DFT results

- orthorhombic sodium selenate [Fddd], +0.8% uniaxial strain along [001]: DFT (PBE) strain energy per atom 0.183 meV atom⁻¹, σ_uniaxial (tensile > 0) 0.612 GPa
- cubic BST50 [Fm3̄m], -0.75% biaxial strain in the (001) plane: rigid-ion Morse (force field) strain energy per atom 1.030 meV atom⁻¹, average of the two in-plane principal stresses (tension taken as positive) -1.786 GPa
- beta-cristobalite SiO2 [I-42d], +1% biaxial strain in the (001) plane, other dimensions held: non-SCC DFTB (tight binding) strain energy per atom 0.428 meV atom⁻¹, average of the two in-plane principal stresses (tension taken as positive) 0.473 GPa
- monoclinic Li₇NaO₄ [Cm], +0.5% biaxial strain in the (010) plane: DFT (PBE) strain energy per atom 0.187 meV atom⁻¹, average of the two in-plane principal stresses (tension taken as positive) 0.640 GPa
- orthorhombic tantala [Pmmn], -2.25% uniaxial strain along [010]: PET-OMAD-S (machine-learned potential) (remark: doubtful) strain energy per atom 5.336 meV atom⁻¹, σ_uniaxial (tensile > 0) -5.324 GPa
- orthorhombic HfNb₂O₈Zr [Amm2], +2% biaxial strain in the (001) plane: DFT (PBEsol) strain energy per atom 15.15 meV atom⁻¹, average of the two in-plane principal stresses (tension taken as positive) 11.44 GPa
- orthorhombic CdZn₉ [Amm2], +0.75% biaxial strain in the (001) plane: DFT (PBEsol) (remark: doubtful) strain energy per atom 0.481 meV atom⁻¹
- orthorhombic MoO₆Re [Pmm2], -4.5% uniaxial strain along [010], other dimensions held: DFT (PBEsol) (remark: doubtful) strain energy per atom 48.78 meV atom⁻¹
- rhombohedral AsClLaRb [R3m], +1% biaxial strain in the (0001) plane, other dimensions held: DFT (PBEsol) strain energy per atom 1.375 meV atom⁻¹, average of the two in-plane principal stresses (tension taken as positive) 0.731 GPa
- monoclinic Cd₂N₄WZn [Pc], -1.5% biaxial strain in the (001) plane: SevenNet-0 (machine-learned potential) strain energy per atom 2.522 meV atom⁻¹, average of the two in-plane principal stresses (tension taken as positive) -1.815 GPa
- CsCl-type AlSc, +4.5% biaxial strain in the (111) plane: PET-OMAD-S (machine-learned potential) strain energy per atom 42.79 meV atom⁻¹, average of the two in-plane principal stresses (tension taken as positive) 7.377 GPa
- hexagonal CoZn [P6̄m2], +2.25% biaxial strain in the (0001) plane: DFT (PBE) (remark: doubtful) strain energy per atom 10.16 meV atom⁻¹
- rhombohedral C₆Si₅Sn [R3], -1.5% uniaxial strain along [1-100]: DFT (PBE) strain energy per atom 3.441 meV atom⁻¹, σ_uniaxial (tensile > 0) -6.331 GPa
- trigonal CGe₂Si₂Sn [P3m1], +2% biaxial strain in the (0001) plane: PET-MAD-S 1.6+D3(BJ) (machine-learned potential) strain energy per atom 9.497 meV atom⁻¹, average of the two in-plane principal stresses (tension taken as positive) 3.829 GPa
- PbSnTe2 [P4/mmm], +2.4% uniaxial strain along [001], other dimensions held: PET-OMat-S (machine-learned potential) strain energy per atom 5.428 meV atom⁻¹, σ_uniaxial (tensile > 0) 1.996 GPa
- hexagonal S₂ScTl [P6₃/mmc], +1% biaxial strain in the (10-10) plane: DFT (r2SCAN) strain energy per atom 1.630 meV atom⁻¹, average of the two in-plane principal stresses (tension taken as positive) 1.112 GPa
- orthorhombic As₂BaZn₂ [Pnma], -3% uniaxial strain along [100]: PET-OMAD-S+D3(BJ) (machine-learned potential) strain energy per atom 3.671 meV atom⁻¹, σ_uniaxial (tensile > 0) -1.778 GPa
- In7NP6 [Imm2], +1.2% shear strain between [010] and [001]: DFT (LDA) strain energy per atom 0.490 meV atom⁻¹, shearing stress (τ) 0.558 GPa
- trigonal MgO₃Zn₂ [P3m1], +0.75% biaxial strain in the (0001) plane: rigid-ion Morse (force field) strain energy per atom 0.992 meV atom⁻¹, average of the two in-plane principal stresses (tension taken as positive) 1.774 GPa
- monoclinic thallium(I) carbonate [C2/m], +4.5% biaxial strain in the (010) plane: SevenNet-0 (machine-learned potential) (remark: doubtful: it relaxed to a cell whose proportions differ from the given one's by over 8%) strain energy per atom 5.819 meV atom⁻¹, average of the two in-plane principal stresses (tension taken as positive) 0.980 GPa
- CuCrS2 [R3m], +3% biaxial strain in the (0001) plane, other dimensions held: PET-OMat-S (machine-learned potential) strain energy per atom 16.45 meV atom⁻¹, average of the two in-plane principal stresses (tension taken as positive) 5.121 GPa
- monoclinic LaO₈ScTa₂ [Cm], -2% uniaxial strain along [100]: DFT (PBEsol) strain energy per atom 2.084 meV atom⁻¹, σ_uniaxial (tensile > 0) -2.310 GPa
- monoclinic HfO₅W [Pm], -1% biaxial strain in the (010) plane: DFT (PBEsol) strain energy per atom 4.141 meV atom⁻¹, average of the two in-plane principal stresses (tension taken as positive) -4.299 GPa
- Heusler MnRu₂Si [Fm3̄m], +1.5% biaxial strain in the (001) plane: PET-OMat-S (machine-learned potential) strain energy per atom 6.538 meV atom⁻¹, average of the two in-plane principal stresses (tension taken as positive) 5.344 GPa